Simulation summary

v2-sregTM run on TiV₂WN₂ (Imm2), (010) face, 6.3 Å film finished: density of states within about 0.2 eV of the Fermi energy = 0.807 states/eV per atom
PET-OMat-S (machine-learned potential) run on Mg₄La₅Al (P4/mmm), (110) face, 5.5 Å film finished: surface energy = 0.71 J m-2
DFT-PBEsol run on HfTiIr₄Zn₂ (P4/mmm), vanadium substituting for Ti, 1 in 4 finished: density of states within about 0.4 eV of the Fermi energy = 0.404 states/eV per atom
DFT-HSE06 run on Sc₂Hf₂Co₃ (R3̄m), Zr substituting for Sc (ZrSc), 1 in 8 (remark: doubtful: it includes the strain energy of another functional's geometry) finished: substitutional energy = 0.19 eV
DFT-PBEsol run on Ru₂CoNi₂Al₅ (P4/mmm), (110) face, 4.2 Å film finished: workfunction = 4.85 eV
WC run on IrAl₃ (P6₃/mmc), Pt substituting for Ir (PtIr), 25% Pt finished: density of states within about 0.4 eV of the Fermi energy = 0.221 states/eV per atom
MS-B86bl run on HfTi₄Mo₃Si₈ (Pmm2), As substituting for Si (AsSi) (site 2 of 4), 1 in 16 (remark: doubtful: it includes the strain energy of another functional's geometry) finished: substitutional energy = 0.20 eV
DFT-PBEsol run on Sc₆Ru₅Ag (Immm) finished: Debye temperature ΘD from the average sound velocity = 371.2 K
DFT-PBEsol run on CaRuPb₂O₆ (P2₁/c) finished: density of states within about 0.4 eV of the Fermi energy = 0.385 states/eV per atom, spin polarization around the Fermi energy = 10.40 %, largest local spin magnetic moment μ_spin = 1.027 μB
revM06 run on ScAuSnS₂Se (Cmcm) finished: computed widest DOS gap near the Fermi level EF = 2.681 eV, computed energy separation between the highest filled and lowest empty states = 2.681 eV
DFT (LDA) run on ZrSnSSe₃ (Pm), 2D slab, 1 layer (remark: doubtful) finished: E_vac − E_VBM = 6.16 eV
DFT-r2SCAN run on Sc3Zr3MnAs2 (P31m), neutral Mn-on-Sc antisite, 27-atom cell, from the pure elements (remark: doubtful: it includes the strain energy of another functional's geometry) finished: ΔEf = 0.42 eV
DFT-PBEsol run on TiZn3 (P63/mmc), (0001) surface, 10.7 Å film finished: workfunction = 4.06 eV
DFT-HSE06 run on Ge₂Si (P2/m) finished: cell volume per atom = 21.8 Å3/atom
HSE06+D3(BJ) run on 1T-HfTe₂, Ca substituting for Hf (CaHf), 1 in 9 finished: density of states within about 0.4 eV of the Fermi energy = 0.205 states/eV per atom
DFT-r2SCAN run on TiPt8 (I4/mmm), Li substituting for Pt (next to 11 Pt and 1 Ti), 6.25% Li finished: density of states within about 0.4 eV of the Fermi energy = 0.695 states/eV per atom